Calculated properties

Formula & System & Functional & Remark & Minimax barrier for long-range diffusion starting at the lowest-energy site, charge state +1 [eV] \\
\hline
H_i in a-In-W-O (In:W = 5:1) & sample average & DD-PBE0 & a learned potential made the glass; the activation energy is too high, to judge by measurements on In-Ga-Zn oxides & 1.40 \\